Computed values

compound & symmetry & functional & remark & structural energy difference relative to the I$\bar{4}$m2 form [meV per atom] \\
\hline
alpha-cristobalite SiO2 & P41212 & BKS (force field) & - & -232.7 \\
SnGe & P63/mmc & rev-vdW-DF2 & doubtful: it includes the strain energy of another functional's geometry & 38.37 \\